Calculations on a Sb-on-Te substitution (Sb_{Te}) in ordered AgTe0.5S1.5 [No. 9] (at the allowed chemical potentials that minimize its formation energy) with r²SCAN with HSE06 band edges yield a formation energy (E_F = E_g/2) of 0.14 eV.
With r2SCAN, we obtain for Cr in dilute solid solution in YB6 [No. 221] (remark: it replaces Y; with a chemical potential of -3.23 eV for the replaced atom) a heat of solution ΔH_sol from the pure element of 0.56 eV.
Calculations on the (101) surface of Al2BiSb [I-42d] (ending in half a plane of Bi over Al, from the bulk band edges) with r²SCAN+rVV10 yield an electron affinity of 3.45 eV.
With r2SCAN, we obtain for the (0001) surface of sudburyite (PdSb) [P63/mmc] (ending in Pd over Sb) a work function Φ of 4.56 eV.